Calculated properties

ZnMoN2 (space group P63mc, No. 186), (10-15) face by r²SCAN+rVV10 -> surface energy 2.52 J/m²
GaSn9 (space group I-4, No. 82), (100) face by r²SCAN -> surface energy 0.68 J/m²
Pb2LaAl3O8 (space group Pn-3m), temperature: 300 by Boltzmann equation in PET-MAD, on a structure that the potential relaxed and DFT didn't -> mean lattice thermal conductivity at 300 K by the Boltzmann equation in a learned potential 2.16 W/(m K), lattice thermal conductivity in its best direction at 300 K by the Boltzmann equation in a learned potential 2.16 W/(m K), lattice thermal conductivity in its worst direction at 300 K by the Boltzmann equation in a learned potential 2.16 W/(m K), ratio of the best direction's lattice thermal conductivity to the worst's at 300 K by the Boltzmann equation in a learned potential 1.00, mean lattice thermal conductivity with one isotope of each element at 300 K by the Boltzmann equation in a learned potential 2.16 W/(m K), mean width of the phonons, as a share of their frequency, at 300 K by the Boltzmann equation in a learned potential 3.40 %
NaLi2C12 (space group P6/mmm, No. 191) by r²SCAN -> volume 8.8 Å³ per atom
Ta2MoO8 (space group Cmm2, No. 35) by HSE06, on the structure from r²SCAN+rVV10 -> electronic permittivity in HSE06 5.53
CuAl2Si2As5 (space group C2) by r²SCAN -> energy above competing phases 31 meV/atom, cohesive energy 3.77 eV/atom
La3AuIn2 (space group P-3m1) by r²SCAN -> formation energy -0.66 eV per atom
MgSn2S4 (space group Fd-3m) by r²SCAN+rVV10 -> least plasma energy over polarisations 3.30 eV, ratio of the second-greatest to the greatest of the three principal plasma energies 1, share of sunlight that a flat surface absorbs 67 %, transmittance of daylight through a film 200 nm thick 31 %, plasmonic quality −ε1/ε2 at 555 nm 0.00, reflectance at 555 nm 24 %
SnSbSe3 (space group R3m, No. 160) by r²SCAN+rVV10 -> volume 26.4 Å³ per atom
MgBeSe2 (space group I-42d, No. 122), temperature: 300 by r²SCAN+rVV10 -> lattice thermal conductivity along c at 300 K by the Boltzmann equation in r2SCAN 16.98 W/(m K), rise in the lattice thermal conductivity in r2SCAN with dispersion forces at 300 K with one isotope of each element 9.8 %
MgNiO3 (space group R-3), wavelength: 193 by HSE06 with independent particles -> absorption coefficient at 193 nm on HSE06's bands 105.50 per μm, electronic permittivity by independent particles on HSE06's bands 6.11, Abbe number on HSE06's bands 7.4
RaHg (space group Cmcm, No. 63) by anisotropic Eliashberg theory in r²SCAN -> superconducting temperature by anisotropic Eliashberg theory in r2SCAN 0.4 K